formula; symmetry; theory; remark; net magnetic moment μ [μB/atom]
CuAlSi2As4; P-42c; DFT (r2SCAN); -; 0.00
protoenstatite (magnesium metasilicate); -; DFT (r2SCAN); -; 0.00
SrPbAl₄O₈ (strontium lead aluminum oxide); Pmn2₁; DFT (r2SCAN); -; 0.00
Co₈As (cobalt arsenide); I4/mmm; DFT (r2SCAN); -; 1.57
F₂Mo₂O₅; Fmm2; DFT (r2SCAN); -; 0.00
KTiAs; P4/nmm; r2SCAN+rVV10; the magnetic order is undecided; 0.65
BaThIr₄Ge₄ (barium thorium iridium germanide); P4/mmm; DFT (r2SCAN); -; 0.00
As₂CaGe₂; R-3m; DFT (r2SCAN); -; 0.00